## Ni(111) deposited on Li₂O(110)
r2SCAN+rVV10 results
equilibrium interface separation deq: 2.13 Å

## cubic Al(111) on cubic Mg₂Sn(111)
r2SCAN+rVV10 results
shortest interatomic distance across the interface: 2.82 Å
interfacial dipole: 0.802 eV

## tetragonal TaP(001) on rhombohedral ScAlCO(01-12)
r2SCAN+rVV10 results
shortest interatomic distance across the interface: 2.16 Å
interfacial dipole: 1.45 eV

## trigonal NiTe₂(0001) on monoclinic ZrO₂(110)
r2SCAN+rVV10 results
remark: this method failed a lab check: work of separation
work of separation W_sep: 0.493 J/m^2

## tetragonal BaCu₂O₂(001) on cubic Ge(100)
r2SCAN+rVV10 results
work of separation W_sep: 1.55 J/m^2
shortest interatomic distance across the interface: 1.88 Å
interfacial dipole: -2.07 eV

## hexagonal K₃Bi(10-10) on hexagonal ZnO(10-10)
r2SCAN+rVV10 results
work of separation W_sep: 1.06 J/m^2
shortest interatomic distance across the interface: 2.63 Å
interfacial dipole: -2.23 eV

## PtLaGe₂ in Immm, #71, (0 1 3) face
DFT-r2SCAN results
vacuum work function: 3.33 eV

## tetragonal ZrS(001) on cubic VN(100)
r2SCAN+rVV10 results
work of separation W_sep: 1.06 J/m^2
shortest interatomic distance across the interface: 2.06 Å
Φ(ZrS) − Φ(VN): -0.383 eV

## tetragonal TaO₂(110) on hexagonal CdS(10-10)
r2SCAN+rVV10 results
shortest interatomic distance across the interface: 2.24 Å
interfacial dipole: 0.379 eV

## a-Ga₂Zr₂O₇/4H-SiC insulator-semiconductor interface
r2SCAN with hybrid band edges results
remark: a learned potential made the glass; this method failed a lab check: barrier for electrons
CBO (Ga₂Zr₂O₇ relative to 4H-SiC): 0.231 eV

## trigonal Si₃N₄(10-10) on orthorhombic Rh₂O₃(100)
r2SCAN+rVV10 results
work of separation W_sep: 2.06 J/m^2
shortest interatomic distance across the interface: 1.66 Å
interfacial dipole: 1.24 eV

## calcite calcium carbonate in R-3c, #167
an optimally tuned hybrid results
computed energy gap: 9.29 eV